DFT results

(100) tetragonal intermetallic HfPd4In3 surface in I4/mmm, 4.6 Å slab
functional: HSE06
theoretical band gap: 0.0 eV

(010) orthorhombic intermetallic Ta5Pt surface in Cmmm, 6.7 Å slab
functional: HSE06
theoretical band gap: 0.0 eV

(11-20) trigonal intermetallic RhPd surface in P3m1, 5.4 Å slab
functional: HSE06
theoretical band gap: 0.0 eV

tetragonal CuFeSb (copper iron antimonide) in P4/nmm, (100)-oriented surface, 7.7 Å slab
functional: HSE06
theoretical band gap: 0.0 eV

(110) tetragonal intermetallic CrIr5 surface in P4/mmm, 3.8 Å slab
functional: HSE06
theoretical band gap: 0.0 eV

tetragonal CaRh2GaSi (calcium rhodium gallium silicide) in I4mm, (100)-oriented surface, 4.1 Å slab
functional: PBEsol
theoretical band gap: 0.0 eV

monoclinic intermetallic BaCaAu2In2 in C2/m
functional: PBEsol
theoretical band gap: 0.0 eV

monoclinic Sr3Pt4Ge2 (strontium platinum germanide) in C2/m, (001)-oriented surface, 8.5 Å slab
functional: r2SCAN
theoretical band gap: 0.0 eV

(010) orthorhombic intermetallic TaV4Ga3 surface in Immm, 10.3 Å slab
functional: HISS
theoretical band gap: 0.0 eV

orthorhombic Ti5Ge (titanium germanide) in Cmmm, (100)-oriented surface, 5.8 Å slab
functional: LDA
theoretical band gap: 0.0 eV

triclinic AlPTe2Se2 in P1
functional: SCAN
theoretical band gap: 0.8 eV

orthorhombic CdVO3 (cadmium vanadium oxide) in Pnma, (100)-oriented surface, 14.3 Å slab
functional: r²SCAN+D3(BJ)
theoretical band gap: 0.5 eV

(110) monoclinic intermetallic Mg13Mn surface in C2/m, 14.2 Å slab
functional: PBEsol
remark: not the ground state
theoretical band gap: 0.0 eV

tetragonal intermetallic Co2PtAl3 in P4/mmm
functional: PBEsol+DMFT
theoretical band gap: 0.0 eV

TiPt2, (010) film, about 8 Å thick, with Pd for the outermost Pt
functional: PBEsol+DMFT
theoretical band gap: 0.0 eV

monoclinic KAg3ClF5 in Pm
functional: HLE17
theoretical band gap: 0.0 eV

(11-20) rhombohedral intermetallic Pt3Cu4 surface in R3m, 5.3 Å slab
functional: HISS
theoretical band gap: 0.0 eV

orthorhombic intermetallic PtPd2Cu in Cmcm
functional: r²SCAN+rVV10
theoretical band gap: 0.0 eV

(11-20) hexagonal KICl2 surface in P6_3/mmc, 12.5 Å slab
functional: SCAN+rVV10
theoretical band gap: 2.3 eV

La2Pd2Ge (lanthanum palladium germanide), slab model of the (100) surface, thickness ≈ 11 Å, indices referred to the ordered cell, Y substituted for the outermost La
functional: HSE06
theoretical band gap: 0.0 eV

(001) orthorhombic intermetallic Hf5TaRu6 surface in Immm, 20.3 Å slab
functional: HSE06
theoretical band gap: 0.0 eV

(101) tetragonal intermetallic Ba5Ag surface in P4/mmm, 8.1 Å slab
functional: HISS
theoretical band gap: 0.0 eV

trigonal VMoC (vanadium molybdenum carbide) in P3m1, (11-20)-oriented surface, 4.4 Å slab
functional: HSE06
theoretical band gap: 0.0 eV
measured: bulk VMoC (hexagonal): band gap = 0 eV (a metal, no gap)

(11-20) rhombohedral CdZn3Se2Te2 surface in R3m, 6.3 Å slab
functional: HISS
theoretical band gap: 2.9 eV